Calculated properties

monoclinic In3BN2P2 (Pm) by HSE06 hybrid DFT (remark: doubtful: it includes the strain energy of another functional's geometry) → formation enthalpy 0.0 eV/atom
hexagonal SrAu2Al3 (P6/mmm) by r2SCAN meta-GGA → atomic volume 20 A^3/atom